HfZrTi2Si4 (space group Pm) by r²SCAN (remark: doubtful: it includes the strain energy of another functional's geometry) -> formation energy -0.8 eV per atom
CdZrO3 (space group R3c) by MACE-MPA-0 (machine-learned potential) -> formation energy -2.6 eV per atom
VTaO4 (space group Cmmm) by r²SCAN (remark: doubtful: it includes the strain energy of another functional's geometry) -> formation energy -2.9 eV per atom
LaTaO4 (space group P2/c) by r²SCAN (remark: doubtful: it includes the strain energy of another functional's geometry) -> formation energy -3.6 eV per atom
In3NPAs (space group P3m1) by PBEsol -> formation energy 0.0 eV per atom
Nb2MoN3 (space group P-3m1) by PET-OMAD-S (machine-learned potential) -> formation energy -0.9 eV per atom
Ge2SbNbO6 (space group Amm2) by PBEsol -> formation energy -1.6 eV per atom
W2Hf2SeSTe6 (space group Pm) by r²SCAN (remark: doubtful: it includes the strain energy of another functional's geometry) -> formation energy -0.5 eV per atom
K2Ca2AsP (space group P4mm) by PBE -> formation energy -0.8 eV per atom
PbO (space group Fm-3m) by SevenNet-l3i5 (machine-learned potential) (remark: doubtful: it includes the strain energy of another functional's geometry) -> formation energy -0.9 eV per atom [lab value: PbO (phase not stated): formation enthalpy = -217.86 kJ/mol (298 K)]
FeNbAs2Cl2 (space group P-6m2) by r2SCAN+rVV10 (remark: doubtful: it includes the strain energy of another functional's geometry) -> formation energy -0.5 eV per atom
Mg2HgIn2Si (space group Pm) by PBEsol -> formation energy 0.0 eV per atom
B2 VRu (space group Pm-3m) by LAK -> formation energy -0.3 eV per atom
TiTa (space group Pm-3m) by PET-MAD-S 1.6 (machine-learned potential) -> formation energy 0.1 eV per atom
SnSiO4 (space group R-3m) by MACE-MPA-0 (machine-learned potential) -> formation energy -2.1 eV per atom
Cs2SiF6 (space group Fm-3m) by r2SCAN+D3(BJ) -> formation energy -3.4 eV per atom [lab value: formation enthalpy = -2801 kJ/mol (298 K)]
ZrCoAs (space group P-42m) by r²SCAN -> formation energy -0.4 eV per atom
zinc blende SnC (space group F-43m) by PET-MAD-S 1.6 (machine-learned potential) -> formation energy 0.7 eV per atom
In2NSb (space group P3m1) by RPBE (remark: doubtful: it includes the strain energy of another functional's geometry) -> formation energy 0.2 eV per atom
cubic perovskite PbSnO3 (space group Pm-3m), started as Pmmm by MACE-MPA-0 (machine-learned potential) -> formation energy -1.5 eV per atom
Co3NiSn2 (space group Amm2) by TPSS (remark: doubtful: it includes the strain energy of another functional's geometry) -> formation energy 0.1 eV per atom
hexagonal Ni2In (space group P63/mmc) by PBE -> formation energy 0.0 eV per atom
La2FeScO6 (space group R-3) by PBE -> formation energy -2.9 eV per atom
Cs2LiAsBr6 (space group P4/mmm) by PBEsol -> formation energy -1.3 eV per atom